Computed values

With DFT (PBEsol), we obtain for W2MoO9 (space group Cmmm, no. 65) (under biaxial strain of -1.5% in the (001) plane) a largest W–ligand distance in the first coordination shell of 1.905 angstrom and a lattice strain perpendicular to the (001) planes of 0.175 %.
Calculations on HfWO5 (space group Pmn21, no. 31) (-1% [001] uniaxial strain) with r2SCAN meta-GGA yield a largest W–ligand distance in the first coordination shell of 2.174 angstrom and an average strain perpendicular to the loading direction of 0.319 %.